DFT results

Within EAM (force field), Ta2Fe3Ni in R-3m is found to have a bulk elastic modulus of 211 GPa.

Ru3Ta4W in No. 139 was studied in GGA-PBEsol, where its bulk elastic modulus equals 271 GPa.

Ga3Al2P2N3 in R3m was studied in PET-MAD-S 1.6 (machine-learned potential), where its bulk elastic modulus equals 126 GPa.

Al3AsP2 in No. 21 was studied in PET-OMat-S (machine-learned potential), where its bulk elastic modulus equals 77 GPa.

Within PET-OMat-S (machine-learned potential), AlGaI8Li2 in No. 5 is found to have a bulk elastic modulus of 4 GPa.

GeSi13 in R3m was studied in GGA-PBEsol, where its bulk elastic modulus equals 92 GPa.

CoCu2Se4Si in No. 121 was studied in MACE-MPA-0 (machine-learned potential) (remark: not the ground state), where its bulk elastic modulus equals 64 GPa.

Within GGA-PBEsol, LiSrTlCl6 in P312 is found to have a bulk elastic modulus of 20 GPa.

Ga4Al3N3Sb4 in R3m was studied in GGA-PBEsol, where its bulk elastic modulus equals 58 GPa.

CdS3Te2Zn4 in No. 44 was studied in GGA-PBEsol, where its bulk elastic modulus equals 62 GPa.

Ag5AuCa3Mg3 in No. 8 was studied in GGA-PBEsol, where its bulk elastic modulus equals 34 GPa.

CdPb2Sn2Te5 in No. 156 was studied in SevenNet-l3i5 (machine-learned potential), where its bulk elastic modulus equals 34 GPa.